* La₄Sb₂N₂S [C2/m, No. 12]: r²SCAN+rVV10 K0 40 GPa